Be<sub>i</sub> migration in Pd<sub>2</sub>Si (P-62m) was studied in RPBE on r²SCAN geometries (remark: not checked against measurements), where its migration barrier (in all three dimensions) equals 1.54 eV and its solution energy at the highest saddle (against bulk Be) equals 1.38 eV. An O atom (of a hydroxyl; neighbours Ga at 2.02 Å (which has 5 O), In at 2.14 Å (4 O), In at 2.48 Å (6 O); H at 0.977 Å; 0.98 Å from the defect) at interstitial H (charge -1; as a hydroxyl; nearest metals Ga at 2.5 Å, In at 2.5 Å, In at 2.9 Å, In at 2.9 Å and Ga at 2.9 Å) in amorphous ternary oxide containing indium and gallium in a mole ratio of 2 to 1 was studied in LAK on r²SCAN geometries (remark: such values missed their lab check; a learned potential made the glass; metals trap two of the electrons, and in HSE06 such forms are almost never as stable as charge +1; includes a lasting rearrangement of the glass), where its quadrupole coupling C_Q of ¹⁷O equals -6.30 MHz and its field-gradient asymmetry η equals 0.45. a-Ga-Zn-O (Ga:Zn = 5:1) containing an Cl_i defect (averaged over sites) was studied in DD-PBE0 (remark: a learned potential made the glass; not checked against measurements; a lower hop is often missed; one hop doesn't show how mobile it is), where its lowest single-hop barrier (charge -1, Cl moves to another place) equals 1.28 eV. A Ga atom (bonded to 6 O at 1.95 to 2.07 Å) in am-Ga<sub>2</sub>O<sub>3</sub> (pristine structure from quench run 7) was studied in HSE06 on r²SCAN geometries (remark: such values missed their lab check; a learned potential made the glass), where its quadrupole coupling C_Q of ⁷¹Ga equals -6.5 MHz. interstitial Pt in amorphous Si<sub>2</sub>N<sub>2</sub>O (averaged over the lowest-energy site in each cell) was studied in r²SCAN (remark: not checked against measurements; a learned potential made the glass; the guest binds to a flaw of the glass in some cells), where its transition level above valence band (+1/0) equals 0.26 eV and its transition level above valence band (0/-1) equals 2.62 eV. Within harmonic transition-state theory on rev-vdW-DF2, the reaction SiCl* → Cl* + Si* on Si-terminated tetragonal WSi2(112) precovered with 12.1 O per nm² (cell cross-section 1.24 nm^2) (remark: this method missed its lab check on clean surfaces' barriers; the surface itself rearranges; the layer rearranges into a higher form than its reference, and a lower one may exist; the barrier may be far too high, as the path may not begin at the reactant's lowest pose; the saddle has no imaginary mode on a rigid slab; may include a further rebuilding of the surface; the products may have a lower form, or attract) is found to have a log10 of the backward rate constant in s⁻¹ (300 °C, per site at unit coverages) of 5.6. Within r²SCAN+rVV10, initially bare Si(100), with buckled dimers (p(2×2)), after adsorbing 13.5 F per nm² (1.18 nm² cell) (remark: a rebuilt layer, which a real surface needn't reach; from a provisional projection) is found to have a mean ICOHP of the intact back bonds to Si before the modification (surface Si bonded to 2 F of the added atoms) of -5.38 eV and a mean ICOHP of the intact back bonds to Si after the modification (surface Si bonded to 2 F of the added atoms) of -5.90 eV. Within rev-vdW-DF2, an ordered monolayer of the alcohol C18H38O (R-OH → RO* + ½ H2, R = octadecyl) on bare Pt(111) substrate (1-molecule cell, 3.75 molecules/nm²) (remark: this kind of calculation missed its lab check; such tilts were far too large) is found to have a tilt of the tails from the surface normal of 48 degrees. R3m InGaZnO<sub>4</sub> with 25% of the Zn atoms replaced by Sb (3.1×10²¹ cm⁻³) (Ga/Zn layered crystal (distinct Ga and Zn layers), neutral dopant superlattice, pristine r2SCAN lattice constants, dopant site symmetry 1, without spin-orbit coupling) was studied in LAK on r²SCAN geometries (remark: not checked against measurements; the host is distorted throughout the cell; another form is close in energy, and other methods may prefer it), where its shift on doping of the lowest level into which the conduction band edge splits equals -1.642 eV, its spectral weight of the lowest level into which the conduction band edge splits equals 32 %, its shift on doping of the second-lowest level into which the conduction band edge splits equals 0.755 eV and its spectral weight of the second-lowest level into which the conduction band edge splits equals 59 %. Within PBEsol (partly with r²SCAN force constants) + T-matrix and Boltzmann transport, N<sub>O</sub> in monoclinic HfO<sub>2</sub> (CN = 3 O site, charge +4, 1 unpaired electron, N relaxed away from the lattice site (vacancy plus neighbouring interstitial-like), free-carrier scattering neglected, 1e20 defects per cm³, direction average) (remark: the same calculation in r2SCAN missed its lab check on dopants that give free carriers; the defect's scattering is probably a little low; leaves out scattering by the defect's spin or reorientation; the host's anharmonic force constants fit less well than usual) is found to have a reduction of the lattice thermal conductivity at 300 K of 27 % and an added thermal resistivity at 300 K of 29 m K/kW. Within r²SCAN+rVV10 on r²SCAN geometries, mode I cleavage on (111) in AlSb (F-43m) (interlayer spacing 2.67 Å at the cut, Al termination on one face and Sb on the other) (remark: not checked against measurements) is found to have a peak traction (in rigid separation, estimated at r2SCAN's peak opening) of 13.6 GPa. Within r²SCAN+rVV10, one CO2 molecule in amorphous As2Se3 (at one cell's bottleneck, centred 1.16 Å from the nearest atom of the undisturbed glass, closest contact O to As 2.84 Å) (remark: not checked against measurements; a learned potential made the glass) is found to have a barrier to permeation (highest point of the easiest path through the glass, relative to the free gas) of 0.90 eV, a barrier to diffusion (highest point of the easiest path through the glass, relative to the lowest site) of 0.98 eV and a zero-point correction to the barrier to permeation of 0.02 eV. Within r²SCAN, an In atom (bonded to 6 O; 2.82 Å from the defect) at interstitial H (charge -1; as a hydroxyl; nearest metals Zn at 2.5 Å, Zn at 2.6 Å, Zn at 2.6 Å, Zn at 2.6 Å and In at 2.7 Å) in amorphous multicomponent oxide with In, Ga and Zn cations in a mole ratio of 1:1:2 (remark: such values missed their lab check, which had only other elements; a learned potential made the glass; it may ionize in a larger cell; metals trap two of the electrons, and in HSE06 such forms are almost never as stable as charge +1; includes a lasting rearrangement of the glass) is found to have a quadrupole coupling C_Q of ¹¹⁵In of -275 MHz and a field-gradient asymmetry η of 0.64. Within transition-state theory with Eckart tunneling on r²SCAN-D4//ωB97X-D3(BJ), the gas-phase protolysis IrCl3 + (CH3)3CNH2 → Ir((CH3)3CNH)Cl2 + HCl (remark: the same calculation in ωB97M-V missed its lab check on rates; needs a change of spin, so may be far slower; overstated, as the saddle lies below the reactants; the pair may be trapped as a complex; strong spin-orbit coupling is left out) is found to have a log10 of the rate constant in cm³ molecule⁻¹ s⁻¹ (100 °C, triplet path, high-pressure limit) of -12.6, a log10 of the rate constant in cm³ molecule⁻¹ s⁻¹ (200 °C, triplet path, high-pressure limit) of -13.1, a log10 of the rate constant in cm³ molecule⁻¹ s⁻¹ (300 °C, triplet path, high-pressure limit) of -13.4 and a log10 of the rate constant in cm³ molecule⁻¹ s⁻¹ (400 °C, triplet path, high-pressure limit) of -13.6. Cl substituting for Co at the symmetric Σ3 [1-10] tilt grain boundary with (112) boundary plane in fluorite CoSi<sub>2</sub> (Co substitutional site, 2.0 Å off the boundary plane, 1 solute/1.04 nm²) was studied in r²SCAN (remark: not checked against measurements), where its segregation energy from a substitutional site in bulk CoSi2 (negative if bound) equals 0.30 eV. cesium ad-atom on a free-standing single sheet of hexagonal BN was studied in rev-vdW-DF2 (remark: a further charge may be stable), where its most stable charge with Fermi level in mid gap equals 1 e. Within RPBE on r²SCAN geometries, Cr diffusion by exchange with a vacancy in W (Pm-3n) (on the W sublattice, in a pair with one W vacancy) (remark: not checked against measurements) is found to have a migration barrier (along [100]) of 2.62 eV, a upper bound on the migration barrier (in all three dimensions) of 2.70 eV, a top of the highest hop in which the guest moves (above the lowest guest-vacancy pair) of 2.56 eV and a solute-vacancy binding energy (positive if they attract) of -0.01 eV. An O atom (bonded to 3 Ga; 2.96 Å from the defect) at an O vacancy (charge 0; the missing O was bonded to 3 Ga; nearest metals Ga at 1.4 Å, Ga at 1.7 Å, Ga at 2.4 Å, Ga at 3.5 Å and In at 3.6 Å) in amorphous multicomponent oxide with In, Ga and Zn cations in a mole ratio of 1:4:1 was studied in HSE06 on r²SCAN geometries (remark: such values missed their lab check; a learned potential made the glass), where its quadrupole coupling C_Q of ¹⁷O equals 5.22 MHz. A C atom (in C11H10Co2O5; bonded to O and Co, and to Ir of the surface; one of 2 alike) of the adsorbed product of the step CCTBA → CO* + C11H10Co2O5* (CCTBA dissociates at its Co-C bond) on adsorbate-free Ir(111) (surface coverage 0.98 nm⁻²) was studied in r²SCAN+rVV10 (remark: the product may have lower forms), where its bond length C-O equals 1.17 Å, its bond length C-Co equals 1.95 Å, its bond length C-Ir (to the surface) equals 1.97 Å and its height above the adsorbate-free surface's top heavy atom equals 2.2 Å. Sb<sub>Cd</sub> in zincblende CdTe (F-43m) (total magnetization (μB): 0 for q = +1, 1 for q = 0) was studied in HSE06 + one-dimensional multiphonon theory (remark: one vibration describes it poorly; other routes probably dominate; such values missed their lab check badly, and real capture can be far faster), where its direct multiphonon capture cross-section at 300 K (electron capture at charge +1) equals 2.3e-16 cm², its direct multiphonon capture cross-section at 150 K (electron capture at charge +1) equals 4.1e-18 cm², its direct multiphonon capture cross-section at 450 K (electron capture at charge +1) equals 6.9e-16 cm², its direct multiphonon capture coefficient at 300 K (electron capture at charge +1) equals 8.4e-09 cm³/s and its activation energy of the capture cross-section near 300 K (electron capture at charge +1) equals 0.09 eV. Within B3LYP-D4/C-PCM, the OH⁻/N(CH<sub>3</sub>)<sub>4</sub>⁺ etching of the Ge-H bond of the GeH(SiH<sub>3</sub>)<sub>2</sub>-H cluster (model for SiGe) in water (microsolvated by 3 additional H2O, c(preassociated etchant) = 1 mol/L, direct path without an adduct) (remark: this method missed its lab check; rough, as its top isn't a saddle; ωB97M-V's barriers for Ge and SiGe are far above those from measured etch rates) is found to have a Gibbs energy rise at 25 °C (between the two points that set ωB97M-V's barrier) of 147.7 kJ/mol. the rupture of the Si–N linkage of Si(NH<sub>2</sub>)<sub>2</sub>(OH)–N(SiH<sub>3</sub>)<sub>2</sub> (a molecular model of silicon nitride) by H<sub>3</sub>PO<sub>4</sub> and H<sub>3</sub>O⁺ acting together in water (3 more waters included explicitly, 1 mol dm⁻³ etchant with its components already associated, proceeds associatively) was studied in ωB97M-V/SMD//B3LYP-D4 (remark: this method missed its lab check; probably overstates the barrier, as another protonated group would leave first; ωB97M-V's Si-N barriers are far below those from measured etch rates), where its Gibbs energy barrier at 25 °C (largest rise from the reactants or any minimum reached first) equals 38.8 kJ/mol and its log10 of the Eyring rate per bond in s⁻¹ (25 °C, 1 mol/L of preassociated etchant) equals 6.0. The P<sub>C</sub>-Mg<sub>Si</sub> complex in 4H-CSi (P6<sub>3</sub>mc) (4H polytype, charge 0, spin 1/2, on the quasi-cubic site of C and the quasi-cubic site of Si, about Cs symmetry, nucleus: Si with 4 C at 1.87 to 1.91 Å, 1.88 Å from the atom with the most spin) was studied in DD-PBE0 on HSE06 geometries (remark: the isotropic part lacks core polarization), where its isotropic ²⁹Si hyperfine coupling a equals 22.6 MHz and its axial ²⁹Si hyperfine coupling b (A∥ = a + 2b) equals -0.76 MHz. Nb on Zr's site next to interstitial F in monoclinic ZrO2 (P21/c) (charge -1, spin 1/2, about C1 symmetry, nucleus: Zr with 7 O at 2.06 to 2.24 Å, 3.42 Å from the atom with the most spin) was studied in DD-PBE0 on HSE06 geometries, where its net spin on the atom (in its Voronoi cell) equals 0.006 electrons.